Simulation summary

Crystal	Symmetry	System	Theory	Remark	Result
Ba2IrCuO6 (barium iridium copper oxide)	I4/m	-	DFT-PBEsol	doubtful	spin polarization near EF 45.46 %
V2Sn2S7Se	P3m1	external pressure of 1 GPa	rVV10	-	spin polarization near EF 80.60 %; largest atomic spin magnetic moment 1.152 Bohr magnetons